First-principles data

| formula | system | functional | remark | reactive adsorption energy relative to the gas-phase molecule (negative = exothermic) [eV] |
|---|---|---|---|---|
| atomic S adsorbed on α-cristobalite SiO2(101) with 4.9 single silanols per nm² | coverage 0.61 per nm², reacted: SOH (with OH from the surface, on Si) | ωB97M-V//r2SCAN+rVV10 | the same calculation in r2SCAN+rVV10 missed its lab check; other products may be lower | -1.38 |
| SF6 on a Si(100)-(2×1) slab whose dimers each hold one OH and one H, with all OH on the same side of the row | coverage 0.85 per nm², reacted: split into SF4 (unbound) and 2 × F (on Si), 2 S-F bonds opened | HSE06-D3//r2SCAN+rVV10 | not checked against measurements; other products may be lower | -3.69 |